Formula & System & Method & Remark & Armchair-direction 2D stress (positive in tension) [N/m] & 2D stress in the zigzag direction (tensile positive) [N/m] \\
\hline
SnS-structured monolayer SnTe & -1% in-plane biaxial strain, relaxed starting from a polar phase & r2SCAN+rVV10 & not checked against measurements & -0.45 & -0.65 \\
SnS-structured monolayer GeSe & ε_zigzag = -2%, armchair axis fixed, relaxed from a polar configuration & DFT (LDA) & not checked against measurements & -0.58 & -1.33 \\
SnS-structured monolayer GeS & ε_zigzag = +2%, armchair axis fixed, relaxed from a polar configuration & DFT (LDA) & not checked against measurements & 0.56 & 1.13 \\
single layer of SnS-type SnS & -4% in-plane biaxial strain, relaxed starting from a polar phase & r2SCAN+rVV10 & not checked against measurements & -1.25 & -2.51 \\